DFT results

Task: estimate the SevenNet-0 (machine-learned potential) result for ZnCu2GeTe3S (Cm, No. 8).
Answer: B_0 52 GPa

Task: estimate the HSE06+D3(BJ) result for In4TeSe2S (Cm, No. 8).
Answer: B_0 31 GPa

Task: estimate the PBEsol result for InCu2LaO4 (P-3m1, No. 164).
Answer: B_0 113 GPa

Task: estimate the PBEsol result for Zn2Cu4La (I4/mmm, No. 139).
Answer: B_0 107 GPa

Q: What does rVV10 give for PtSnHf2Se8 (P2/m, No. 10)?
A: The B_0 is 37 GPa.

Q: What does PBEsol give for ZrTiZnGa (I-4m2)?
A: The B_0 is 121 GPa.

Task: estimate the MACE-MPA-0 (machine-learned potential) result for Mg5Co (P4/mmm) (remark: doubtful: it relaxed to a cell whose proportions differ from the given one's by over 8%).
Answer: B_0 45 GPa

Task: estimate the PBEsol result for W2InCsO8 (P-3m1, No. 164).
Answer: B_0 27 GPa